Within optB88-vdW, La(Sc) in rock salt ScSe (1-in-16 replacement) is found to have a D(E) averaged from about 0.4 eV below to about 0.4 eV above EF of 0.689 states/eV per atom.